vapor-phase conversion of Zr(CH3)3Cl and Al(CH3)3 into Zr(CH3)4 and Al(CH3)2Cl by exchange of ligands by ωB97X-D3(BJ) => reaction entropy at 298 K and 1 bar 11.2 J/(mol K), zero-point contribution to the reaction enthalpy -2.9 kJ/mol
β-Si3N4(0001) with 6.0 NH2 and 6.0 NH per nm², etch step (*N)2TiF2 + HCl(g) → (*N)TiClF2 + *NH (HCl breaking the Ti-N back bond; once the site has reacted with 1 HF; Ti in place of the reacting Si atom; the site also has a dative bond to *NH2), 1.50 nm² cell by r²SCAN+rVV10 => calculated gap of the thin slab with its surface states (before the step) 2.51 eV, calculated gap of the thin slab with its surface states (after the step, with any gaseous product gone) 1.97 eV
Ru(10-10) with 1.1×10¹⁴ F/cm² on its terrace, etch step *RuO + *F → RuOF(g) (the Ru is an adatom, and takes F from the terrace), 0.92 nm² cell by transition-state theory on r²SCAN+rVV10 (remark: not checked against measurements; its electronic state is in doubt; r2SCAN+rVV10's magnetism here may be an artefact; the products lie above the transition state) => log10 of the rate constant of crossing the barrier in s⁻¹ (25 °C) 7.0, log10 of the rate constant of crossing the barrier in s⁻¹ (250 °C) 9.5, log10 of the rate constant of crossing the barrier in s⁻¹ (600 °C) 10.8
silylation Ru(CH2CHCH2)2(cod) + SiH4 = Ru(CH2CHCH2)(SiH3)(cod) + CH3CHCH2, gas phase, cod: 1,5-cyclooctadiene by ωB97X-D3(BJ) => Ru-Si distance (new bond in the first product) 2.30 Å, Ru-Si Mayer bond order (new bond in the first product) 1.05, Hirshfeld charge on the Ru in the first product 0.31 e, H-C distance (new bond in the second product) 1.10 Å, H-C Mayer bond order (new bond in the second product) 0.96